First-principles data

LuN [Fm-3m], +1.6% biaxial strain in the (001) plane by PBEsol => mean density of states in a window of roughly ±0.2 eV centred on EF 0.013 states/eV per atom, strain energy Es 8.871 meV/atom, average of the two in-plane principal stresses (tension taken as positive) 6.710 GPa
SnIn4Ag2 [I4mm, tetragonal] by PBEsol => mean density of states in a window of roughly ±0.2 eV centred on EF 0.444 states/eV per atom